Calculated properties

FeSb2 [Pnnm] / DFT-PBEsol / formation energy -0.07 eV/atom; vs experiment: formation enthalpy -15.1 kJ/mol (298 K)
Co<sub>4</sub>GeSi<sub>3</sub> [No. 146] / DFT-PBEsol / formation energy -0.61 eV/atom
BaTiGa4 [P6/mmm] / PET-OMat-S (machine-learned potential) / formation energy -0.29 eV/atom
sodium bismuth disulfide [No. 166] / PBE+D3(BJ) / formation energy -0.89 eV/atom
Hf<sub>3</sub>ZrN<sub>4</sub> [No. 139] / DFT-PBE / formation energy -1.74 eV/atom
TiSiGeNbO<sub>8</sub> [No. 119] / MACE-MPA-0 (machine-learned potential) / formation energy -2.54 eV/atom
PbSnPBi [R3m] / DFT-r2SCAN (remark: doubtful: it includes the strain energy of another functional's geometry) / formation energy 0.25 eV/atom
Mn<sub>2</sub>PtNi<sub>9</sub> [No. 123] / DFT-PBE / formation energy -0.09 eV/atom